With r2SCAN, we obtain for 1L CuLaP2Se6 (CuInP2S6 prototype) (dipole-up state, relaxation started from a polar geometry) (remark: the same calculation in r2SCAN+rVV10 missed its lab check; another form is lower than the polar one) an out-of-plane displacement of the mobile cation from the layer midplane, positive upward of 1.289 angstrom.
Calculations on 1L AgScP2Se6 (CuInP2S6 prototype) (dipole-up state, relaxation started from a polar geometry) with PBEsol (remark: the same calculation in r2SCAN+rVV10 missed its lab check; it has no polar well) yield an out-of-plane displacement of the mobile cation from the layer midplane, positive upward of 0.000 angstrom.